With DFT (r2SCAN), we obtain for a (2 0 1)-oriented surface of SrMg3Ga2 (space group C2/m) a surface energy of 0.8 J/m².
With DFT (r2SCAN), we obtain for a (2 1 1)-oriented surface of CaSe3 (space group P-421m) (remark: perhaps lowered by a distortion) a surface energy of 0.3 J/m².